DFT results

Formula  Symmetry  Functional  Result
Ti2CrPt9  P4/mmm  r²SCAN  second-order elastic constant C11 357 GPa; second-order elastic constant C12 195 GPa; second-order elastic constant C13 192 GPa; second-order elastic constant C33 356 GPa; second-order elastic constant C44 128 GPa; second-order elastic constant C66 137 GPa
C6H6CoNO3P  P-1  r²SCAN+rVV10  second-order elastic constant C44 7.0 GPa; second-order elastic constant C55 7.9 GPa; second-order elastic constant C66 12.2 GPa; second-order elastic constant C14 3.5 GPa; second-order elastic constant C15 2.8 GPa; second-order elastic constant C16 -1.4 GPa
BaCaMnS3  Pnma  r²SCAN  second-order elastic constant C11 92.0 GPa; second-order elastic constant C12 30.1 GPa; second-order elastic constant C13 39.1 GPa; second-order elastic constant C22 87.4 GPa; second-order elastic constant C23 23.3 GPa; second-order elastic constant C33 88.3 GPa
low-temperature V3O5  -  r²SCAN+U  second-order elastic constant C11 359 GPa; second-order elastic constant C12 142 GPa; second-order elastic constant C13 151 GPa; second-order elastic constant C22 356 GPa; second-order elastic constant C23 132 GPa; second-order elastic constant C33 331 GPa
NaScGe2O6  C2/c  r²SCAN  second-order elastic constant C46 4.1 GPa
K2MnCl2F2  I4/mmm  r²SCAN+U  second-order elastic constant C11 70.8 GPa; second-order elastic constant C12 35.3 GPa; second-order elastic constant C13 13.2 GPa; second-order elastic constant C33 48.9 GPa; second-order elastic constant C44 10.9 GPa; second-order elastic constant C66 34.2 GPa
Hf2GaC  R-3m  r²SCAN  second-order elastic constant C11 316 GPa; second-order elastic constant C12 70.9 GPa; second-order elastic constant C13 75.4 GPa; second-order elastic constant C33 254 GPa; second-order elastic constant C44 94.0 GPa; second-order elastic constant C14 36.1 GPa
C18H14N4O2  P-1  r²SCAN+rVV10  second-order elastic constant C24 -0.8 GPa; second-order elastic constant C25 -0.3 GPa; second-order elastic constant C26 3.5 GPa; second-order elastic constant C34 4.7 GPa; second-order elastic constant C35 -4.4 GPa; second-order elastic constant C36 -3.5 GPa
Mg3Ti2TaN6  C2/m  r²SCAN  second-order elastic constant C46 31.9 GPa
C20H22Mo2N2O8  P-1  r²SCAN+rVV10  second-order elastic constant C24 -3.2 GPa; second-order elastic constant C25 -7.7 GPa; second-order elastic constant C26 2.6 GPa; second-order elastic constant C34 -4.7 GPa; second-order elastic constant C35 1.1 GPa; second-order elastic constant C36 5.0 GPa
Cu5Au4Al  P-1  r²SCAN  second-order elastic constant C24 -6.0 GPa; second-order elastic constant C25 7.8 GPa; second-order elastic constant C26 12.5 GPa; second-order elastic constant C34 -8.3 GPa; second-order elastic constant C35 -16.3 GPa; second-order elastic constant C36 0.1 GPa
MgNi4Si2  I4/mcm  r²SCAN  second-order elastic constant C11 226 GPa; second-order elastic constant C12 124 GPa; second-order elastic constant C13 146 GPa; second-order elastic constant C33 266 GPa; second-order elastic constant C44 71.5 GPa; second-order elastic constant C66 20.1 GPa
Sc2RuAg  P4/mmm  r²SCAN  second-order elastic constant C11 203 GPa; second-order elastic constant C12 65.9 GPa; second-order elastic constant C13 80.5 GPa; second-order elastic constant C33 123 GPa; second-order elastic constant C44 48.4 GPa; second-order elastic constant C66 35.7 GPa
MgAg8  I4/mmm  r²SCAN  second-order elastic constant C11 149 GPa; second-order elastic constant C12 55.1 GPa; second-order elastic constant C13 86.2 GPa; second-order elastic constant C33 117 GPa; second-order elastic constant C44 44.6 GPa; second-order elastic constant C66 14.5 GPa
La4Mg7Si6  C2/m  r²SCAN  second-order elastic constant C46 -4.4 GPa
Ca3B2S6  C2/c  r²SCAN  second-order elastic constant C11 64.2 GPa; second-order elastic constant C12 29.4 GPa; second-order elastic constant C13 35.7 GPa; second-order elastic constant C22 93.8 GPa; second-order elastic constant C23 28.1 GPa; second-order elastic constant C33 63.3 GPa